dried amorphous SiO2, with strained, exposed Si and 1.4 free OH per nm², C atom (in C2H3O2; bonded to 3 H and C) of reacted acetic acid (split into C2H3O2 (on Si) and H (on O)), coverage 0.69 per nm²
functional: PBEsol ΔSCF on r2SCAN+rVV10 geometries
remark: not checked against measurements; one small patch, and a learned potential made the glass; the surface is metastable, as it has a lower form; other products may be lower
C 1s binding energy shift relative to C bonded to 3 H and C in gas-phase AcOH: -0.03 eV

Ru(0001)-(2×2) with 0.25 ML of O in hcp sites, C atom (bonded to O and Ru of the surface) of reacted CF (split into CO (with O from the slab, on Ru) and F (on Ru)), θ = 0.99 nm⁻²
functional: r2SCAN ΔSCF on r2SCAN+rVV10 geometries
remark: not checked against measurements; other products may be lower
C 1s BE shift from C with 4 bonded H neighbors in CH4 vapor (WF of the adsorbate-free surface added): -0.04 eV
C 1s binding-energy shift excluding final-state relaxation, with the pre-adsorption surface work function added (reference: C bonded to 4 H in gas-phase CH4): 4.10 eV
screening contribution to the C 1s binding energy shift with respect to C bound to 4 H in gaseous CH4, with the work function of the adsorbate-free surface added: -4.14 eV